1. hexagonal boron nitride [P-62c, No. 190]: r2SCAN+D4 net moment 0.00 μB/atom
2. Ca2Cd2As2S [R-3m], neutral S vacancy, S-rich: r2SCAN+rVV10 defect formation energy 5.24 eV
3. hexagonal MgBe<sub>3</sub>Te<sub>4</sub> [P6<sub>3</sub>mc, No. 186]: r2SCAN+rVV10 bulk modulus 53 GPa
4. Cs2AuI5 [I4mm]: r2SCAN+rVV10 mean electron mass 0.67 m_e
5. orthorhombic Be<sub>2</sub>SiS<sub>2</sub>Br<sub>4</sub> [Ibam, No. 72], Al incorporated on the Si sublattice: the study of a defect (r2SCAN+rVV10, against HSE06's band edges) defect's formation energy in mid-gap, under the growth that favours it 0.79 eV
6. LiPdAl2 [Fm-3m]: r²SCAN shear modulus 63 GPa, Young's modulus 160 GPa
7. tetragonal NaNb<sub>6</sub>Ge<sub>6</sub>Sb<sub>6</sub> [P4/nmm, No. 129]: r²SCAN density 7.63 g/cm³, energy above competing phases 35 meV/atom, cohesive energy 4.47 eV/atom, states at Fermi level 0.32 per eV per atom
8. monoclinic Ti<sub>8</sub>P<sub>9</sub> [C2/m, No. 12]: r²SCAN volume 16.4 Å³/atom
9. rhombohedral RbLaSe<sub>2</sub> [R-3m, No. 166]: r2SCAN+rVV10 bulk modulus 36 GPa
10. tetragonal SrPdSnSe<sub>2</sub>S<sub>2</sub> [P4/nbm, No. 125]: r²SCAN bulk modulus 33 GPa
11. orthorhombic Sc<sub>37</sub>Si<sub>30</sub>S<sub>7</sub> [Immm, No. 71]: r²SCAN bulk modulus 104 GPa
12. tetragonal Ce<sub>2</sub>BiO<sub>6</sub> [I4/mmm, No. 139]: r2SCAN+rVV10 shear modulus 71 GPa, Young's modulus 189 GPa